compound	space group	system	theory	remark	ΔEf [eV atom⁻¹]	observed
germanium phosphide	C2/m	-	MACE-MPA-0+D3(BJ) (machine-learned potential)	-	0.0	formation enthalpy = -21 kJ/mol (298.15 K)
Se5S4	P1	-	PBE+D3(BJ)	-	0.0	-
MoReS2Te2	Cm	free-standing 2D crystal, thickness 1 layer	PBE+D3(BJ)	-	-0.2	-
MnFe5	P2/m	-	MACE-MPA-0 (machine-learned potential)	-	0.0	-
HfWZr4Ti2N8	I4/mmm	-	DFT-PBE	-	-1.5	-
Si4SSe7	C2	-	DFT-r2SCAN	-	-0.5	-
V2CSi	R-3m	-	DFT-r2SCAN	-	-0.5	-
ZnSc2O4	Fd-3m	-	MACE-MPA-0+D3(BJ) (machine-learned potential)	-	-3.1	-
WC-type tantalum carbide	-	-	MACE-MPA-0 (machine-learned potential)	-	-0.3	TaC (Fm-3m): formation enthalpy = -143.6 kJ/mol (298 K)
ordered Ta0.5Nb0.5Ru	P4/mmm	-	optB86b-vdW	doubtful: it includes the strain energy of another functional's geometry	-0.3	-
Na2BrF	P4/mmm	-	DFT-PBE	-	-2.0	-
CdPbO2	P21/m	-	MACE-MPA-0 (machine-learned potential)	doubtful: it relaxed to a cell whose proportions differ from the given one's by over 8%	-1.1	-